Computed values

water-induced Al–P bond scission in aqueous Al(OH)2(H2O)-PH2 (a molecular model of AlP), 3 further explicit waters, in pure water, an alternative to the lowest path found, hydrolysis by ωB97M-V/C-PCM//B3LYP-D4 (remark: this method missed its lab check; the metal has fewer neighbors than in many solids, so may react far more easily than its film; the metal may hold too few waters; ωB97M-V's barriers on metals are below measured ones) → largest free energy barrier at 25 °C measured from the reactants or any preceding minimum 49.5 kJ/mol